| Crystal | Case | Functional | Remark | Eb(F) referenced to F interstitial 6.3 Å inside a-InGaZnO4, bound > 0, EF = EV of a-InGaZnO4 [eV] |
|---|---|---|---|---|
| tungsten substituting for gallium together with added fluorine near the amorphous Al2O3/amorphous InGaZnO4 interface | 0.5 Å from interface 1 on the amorphous InGaZnO4 side | r²SCAN | one site in one model; includes a wider rearrangement of the stack; not checked against measurements | 0.46 |